low-density amorphous InGaZnO4 (5.53 g/cm³), Ga atom (bonded to 4 O; 3.59 Å from the defect) at interstitial H (charge -1; as H on metal; nearest metals Zn at 1.7 Å, In at 1.9 Å, Zn at 2.9 Å, In at 2.9 Å and In at 3.4 Å) by r2SCAN (remark: not checked against measurements; a learned potential made the glass; usually not the lowest form at this charge; without the cell's charged background, about 0.2 eV higher per unit of positive charge; with the core hole its sign may differ) => Ga 1s binding energy shift without final-state effects, relative to the Ga average in the defect-free film 0.24 eV, initial-state ΔBE(Ga 1s) vs. the same atom without the defect -0.01 eV